Calculated properties

We ran RPA@r2SCAN on ZrSe2 (space group R-3m) and found that its E_form is -1.49 eV per atom.